Calculated properties

Ge–H bond oxidation in Ge(GeH3)2F-H (Ge cluster model) by aqueous HO2⁻, 3 further explicit waters, etchant at 1 mol/L, multistep oxidation | ωB97M-V/C-PCM//B3LYP-D4 (remark: this method missed its lab check; no saddle was found, so a constrained structure stands in for it) | G(TS1) − G(separated reactants) for Ge–O formation at 25 °C 20.5 kJ mol⁻¹